First-principles data

## FeMn$_5$Ag$_6$F$_{36}$ (P-1)
r²SCAN+U results
shear modulus: 12 GPa
Young's modulus: 33 GPa

## In$_3$NaSe$_3$ (Pnnm)
r²SCAN+rVV10 results
volume: 27 Å³/atom

## WCa$_2$SrO$_6$ (R3)
HSE results
calculated least direct gap: 4.85 eV
density: 5.47 g/cm³
energy above competing phases: 35 meV/atom

## rock-salt LaAs (Fm-3m)
r²SCAN results
shear modulus: 44 GPa
Young's modulus: 109 GPa

## ZrInAgF$_8$ (C2/c)
HSE results
calculated band gap: 4.7 eV

## IrO2 (P-3m1)
r²SCAN results
density: 10.25 g/cm³
energy above competing phases: 304 meV/atom
cohesive energy: 4.91 eV/atom
states at Fermi level: 0.74 per eV per atom
measured: IrO2 (P42/mnm): density 11.7 g/cm³; IrO2 (tetragonal, P42/mnm): cohesive energy 4.6736 eV per atom (0 K)

## Fe2Co (P-3m1)
r²SCAN results
density: 8.27 g/cm³
energy above competing phases: 6 meV/atom
cohesive energy: 4.84 eV/atom
states at Fermi level: 0.39 per eV per atom

## La$_5$ON$_4$ (I4/m), (100) surface
r²SCAN+rVV10 results
work function: 1.7 eV

## Ga$_2$GeS$_2$ (P-3m1)
r²SCAN+D4 results
bulk modulus: 37 GPa

## IrRu$_2$W (Ama2)
r²SCAN results
energy of formation: -0.2 eV/atom

## MnCaB$_2$O$_6$ (C2/c)
HSE results
calculated least direct gap: 3.33 eV

## Ni$_2$AgO$_4$ (P2/m)
r²SCAN results
energy of formation: -0.8 eV/atom

## AgAc$_2$LiO$_4$ (P4/mmm)
r²SCANh results
calculated band gap: 2.0 eV

## ordered SrZr$_{0.5}$Ti$_{0.5}$S$_3$ (P2$_1$/c)
r²SCAN+rVV10 results
energy of formation: -2.0 eV/atom

## strontium zinc oxide (Pnma), H interstitial (H$_{i}$)
the study of a defect in HSE06 (with r²SCAN's lattice and size correction) results
defect's donor level by HSE06, below the conduction-band bottom: 0.37 eV
defect's acceptor level by HSE06, above the valence-band top: 3.46 eV
defect's deepest level by HSE06, from the nearer band edge: 0.37 eV
formation energy of interstitial H⁺ at the valence-band top, from H2 gas, by HSE06: -1.53 eV

## AlZnIO$_6$ (P-31c)
r²SCAN results
energy of formation: -1.4 eV/atom

## SnZnCu$_2$Se$_2$S$_2$ (Fmm2)
r²SCAN results
volume: 21 Å³/atom

## hafnium molybdate (P-31c)
r²SCAN+U results
calculated least direct gap: 3.82 eV

## AuCu$_3$H (Pm-3m), (111) surface
r²SCAN results
surface energy: 0.7 J/m2

## ThCa$_2$O$_3$ (P6$_3$/mmc)
r²SCAN results
energy of formation: -3.0 eV/atom

## ScWC (Imma), (011) surface
GGA-PBEsol results
surface energy: 2.2 J/m2

## ScMg2BTe (P4/mmm)
r²SCAN+rVV10 results
shear modulus: 52 GPa
Young's modulus: 125 GPa

## Ta$_2$Hf$_3$ScPbSb$_3$S$_{18}$ (P321)
r²SCAN results
density: 4.54 g/cm³
energy above competing phases: 35 meV/atom
cohesive energy: 4.81 eV/atom

## La$_2$SrTe$_4$ (I-42d)
r²SCAN+rVV10 results
density: 6.29 g/cm³
energy above competing phases: -1 meV/atom
cohesive energy: 4.85 eV/atom

## rock-salt cerium mononitride
r²SCAN results
remark: the magnetic order is undecided
net moment: 0.3 μB/atom

## silver monoxide (P2$_1$/c)
the study of doping limits (r²SCAN, against HSE06's band edges) results
p-type doping limit above the valence-band top: -0.21 eV

## WNdN$_3$ (Pca2$_1$)
r²SCAN results
energy of formation: -1.2 eV/atom

## In$_3$Li$_3$GeTe$_4$Se$_4$ (P-4)
r²SCAN+rVV10 results
energy of formation: -0.7 eV/atom

## K3GaV2O8 (C2)
r²SCAN results
bulk modulus: 32 GPa

## In$_2$PtPd (Fm-3m), (111) surface
r²SCAN results
surface energy: 0.9 J/m2

## Sn2O3 (R3m)
HSE results
energy of formation: -1.3 eV/atom

## Sc$_6$Ge$_7$Br$_{14}$Cl$_{18}$ (P1), substitutional Ga on the Ge site (Ga$_{Ge}$)
r²SCAN+rVV10, against HSE06's band edges results
defect's donor level, below the conduction-band bottom: 1.52 eV
defect's acceptor level, above the valence-band top: 1.81 eV
defect's deepest level, from the nearer band edge: 1.52 eV